According to r2SCAN+rVV10, the reaction C4H10O3P* → C4H9O3P + H* at a full inhibitor layer of butylphosphonic acid (bound by BuPO3H2 → PC4H10O3* + ½ H2; 4.8 per nm²) on bare Pt(111) (1.67 nm² cell) (remark: the reference surface relaxed to a lower form) has an atoms-in-molecules (AIM) charge of the reacting Pt atom at the transition state of 0.07 e and an atoms-in-molecules (AIM) charge of the reacting H atom at the transition state of 0.00 e.